Computed values

gaseous InCl(NMe3), name: chloro(trimethylamine)indium
functional: ωB97M-V//ωB97X-D3(BJ)
In 5s AO contribution to the ionized MO (vertical ionization): 44 %
Cl 3p AO contribution to the ionized MO (vertical ionization): 19 %
N 2p AO contribution to the ionized MO (vertical ionization): 13 %
In 5p AO contribution to the ionized MO (vertical ionization): 13 %
RMS radius of the orbital vacated by vertical ionization: 2.2 Å

gaseous InBrI, name: bromoiodoindium
functional: ωB97M-V//ωB97X-D3(BJ)
In 5s AO contribution to the ionized MO (vertical ionization): 36 %
I 5p AO contribution to the ionized MO (vertical ionization): 25 %
Br 4p AO contribution to the ionized MO (vertical ionization): 18 %
In 5p AO contribution to the ionized MO (vertical ionization): 16 %
contribution from outside the free atoms' occupied shells to the orbital emptied by vertical ionisation: 5 %
RMS radius of the orbital vacated by vertical ionization: 2.3 Å

gaseous InCl(OtBu), name: (tert-butoxo)chloroindium
functional: ωB97M-V//ωB97X-D3(BJ)
In 5s AO contribution to the ionized MO (vertical ionization): 40 %
O 2p AO contribution to the ionized MO (vertical ionization): 18 %
Cl 3p AO contribution to the ionized MO (vertical ionization): 15 %
In 5p AO contribution to the ionized MO (vertical ionization): 14 %
C 2p AO contribution to the ionized MO (vertical ionization): 4 %
contribution from outside the free atoms' occupied shells to the orbital emptied by vertical ionisation: 6 %

gaseous InCl(OH), name: chloro(hydroxo)indium
functional: ωB97M-V//ωB97X-D3(BJ)
In 5s AO contribution to the ionized MO (vertical ionization): 44 %
Cl 3p AO contribution to the ionized MO (vertical ionization): 17 %
O 2p AO contribution to the ionized MO (vertical ionization): 17 %
In 5p AO contribution to the ionized MO (vertical ionization): 15 %
contribution from outside the free atoms' occupied shells to the orbital emptied by vertical ionisation: 6 %
RMS radius of the orbital vacated by vertical ionization: 1.9 Å

gaseous InMe(OSiH3), name: methyl(siloxo)indium
functional: ωB97M-V//ωB97X-D3(BJ)
In 5s AO contribution to the ionized MO (vertical ionization): 34 %
In 5p AO contribution to the ionized MO (vertical ionization): 25 %
C 2p AO contribution to the ionized MO (vertical ionization): 20 %
O 2p AO contribution to the ionized MO (vertical ionization): 9 %
contribution from outside the free atoms' occupied shells to the orbital emptied by vertical ionisation: 6 %
RMS radius of the orbital vacated by vertical ionization: 2.0 Å